hexagonal Sc₂PBi in P6₃/mmc, (112̄0) biaxial strain, ε = +1%
functional: PET-OMAD-S (machine-learned potential)
total energy per atom referenced to zero strain: 1.510 meV per atom
average of the two in-plane principal stresses (tension taken as positive): 1.107 GPa

tetragonal RbCsMgBrCl₃ in I4mm, (001) biaxial strain, ε = +1%
functional: SCAN+rVV10
total energy per atom referenced to zero strain: 0.783 meV per atom
average of the two in-plane principal stresses (tension taken as positive): 0.500 GPa

cubic ScAgZnAl in F4̄3m, (001) biaxial strain, ε = +3%
functional: MACE-MPA-0 (machine-learned potential)
total energy per atom referenced to zero strain: 6.405 meV per atom
average of the two in-plane principal stresses (tension taken as positive): 2.108 GPa

tetragonal BaPbO3 in I4/mcm, -2% biaxial strain in the (100) plane
functional: MACE-MPA-0 (machine-learned potential)
total energy per atom referenced to zero strain: 7.868 meV per atom
average of the two in-plane principal stresses (tension taken as positive): -3.975 GPa

fluorite ceric oxide, under uniaxial strain of +2.4% in the [110] direction
functional: DFT (r2SCAN)
total energy per atom referenced to zero strain: 3.646 meV per atom
uniaxial stress (+ tensile, − compressive): 3.868 GPa

2H-SnS2 in P-3m1, -3% uniaxial strain along [1-100], other dimensions held
functional: r²SCAN+D3(BJ)
total energy per atom referenced to zero strain: 9.550 meV per atom
uniaxial stress (+ tensile, − compressive): -4.471 GPa

hexagonal ordered Si₀.₅Ge₀.₅ in P6₃mc, (101̄0) biaxial strain, ε = -0.5%
functional: GFN1-xTB (tight binding)
total energy per atom referenced to zero strain: 0.543 meV per atom
average of the two in-plane principal stresses (tension taken as positive): -0.754 GPa

rhombohedral C (carbon) in R3̄m, under uniaxial strain of +2.4% in the [0001] direction
functional: rVV10
total energy per atom referenced to zero strain: 0.350 meV per atom
uniaxial stress (+ tensile, − compressive): 1.017 GPa

tetragonal Cu₂GaBTe₄ in I4̄, under uniaxial strain of +1% in the [100] direction
functional: SevenNet-l3i5+D3(BJ) (machine-learned potential)
total energy per atom referenced to zero strain: 0.264 meV per atom
uniaxial stress (+ tensile, − compressive): 0.381 GPa

delafossite ScCuO₂ in R3̄m, (112̄0) biaxial strain, ε = +1.5%
functional: DFT (PBEsol)
total energy per atom referenced to zero strain: 5.851 meV per atom
average of the two in-plane principal stresses (tension taken as positive): 4.918 GPa

tetragonal BaMgZnGa₂ in I4̄m2, under uniaxial strain of -1% in the [110] direction
functional: MACE-MPA-0 (machine-learned potential)
total energy per atom referenced to zero strain: 0.377 meV per atom
uniaxial stress (+ tensile, − compressive): -0.487 GPa

wurtzite zinc monoselenide, sheared by +5.4% between the [112̄0] and [11̄00] axes
functional: DFT (PBEsol)
total energy per atom referenced to zero strain: 5.567 meV per atom
shear component of the stress tensor: 1.473 GPa

monoclinic NaLiAu₂Pb₂Te₄ in P2, under uniaxial strain of -1% in the [100] direction
functional: DFT (r2SCAN)
total energy per atom referenced to zero strain: 0.282 meV per atom
uniaxial stress (+ tensile, − compressive): -0.290 GPa

rhombohedral CdHfN₂ in R3̄m, (0001) biaxial strain, ε = -0.8%
functional: PET-OMat-S (machine-learned potential)
total energy per atom referenced to zero strain: 2.256 meV per atom
average of the two in-plane principal stresses (tension taken as positive): -3.534 GPa

rhombohedral SrAlGaB₂O₇ in R3, (0001) biaxial strain, ε = +1.5%
functional: DFT (r2SCAN)
total energy per atom referenced to zero strain: 3.661 meV per atom
average of the two in-plane principal stresses (tension taken as positive): 2.737 GPa

trigonal In₃P₂As in P3̄m1, under uniaxial strain of +1% in the [0001] direction
functional: GFN1-xTB (tight binding)
total energy per atom referenced to zero strain: 0.478 meV per atom
uniaxial stress (+ tensile, − compressive): 0.575 GPa

TaIrGe in F-43m, +2.4% biaxial strain in the (110) plane
functional: DFT (r2SCAN)
total energy per atom referenced to zero strain: 21.39 meV per atom
average of the two in-plane principal stresses (tension taken as positive): 7.728 GPa

trigonal B₃PAsSb in P3m1, under uniaxial strain of -0.8% in the [0001] direction
functional: MACE-MPA-0 (machine-learned potential)
total energy per atom referenced to zero strain: 0.679 meV per atom
uniaxial stress (+ tensile, − compressive): -1.876 GPa

monoclinic K₂YBiS₄ in P2/m, under uniaxial strain of +1.5% in the [100] direction
functional: r²SCAN+D3(BJ)
total energy per atom referenced to zero strain: 1.404 meV per atom
uniaxial stress (+ tensile, − compressive): 1.157 GPa

monoclinic VNi₅ in C2/m, +1.5% uniaxial deformation along [001], cell otherwise fixed
functional: PET-OMat-S (machine-learned potential)
total energy per atom referenced to zero strain: 2.524 meV per atom
uniaxial stress (+ tensile, − compressive): 4.801 GPa

orthorhombic Cs₂AuCl in Cmcm, (001) biaxial strain, ε = -1.2%
functional: PET-OMat-S+D3(BJ) (machine-learned potential)
total energy per atom referenced to zero strain: 0.836 meV per atom
average of the two in-plane principal stresses (tension taken as positive): -0.278 GPa

β′-molybdic anhydride in P2₁/c, (001) biaxial strain, ε = +2%
functional: CHGNet 0.3.0 (machine-learned potential)
remark: doubtful
total energy per atom referenced to zero strain: 0.675 meV per atom
average of the two in-plane principal stresses (tension taken as positive): 0.818 GPa

W in Pm-3n, +1% uniaxial strain along [110], other dimensions held
functional: GFN1-xTB (tight binding)
total energy per atom referenced to zero strain: 2.138 meV per atom
uniaxial stress (+ tensile, − compressive): 3.781 GPa

rocksalt zinc monoxide in Fm3̄m, under uniaxial strain of -0.5% in the [001] direction
functional: DFT (PBEsol)
total energy per atom referenced to zero strain: 0.125 meV per atom
uniaxial stress (+ tensile, − compressive): -0.735 GPa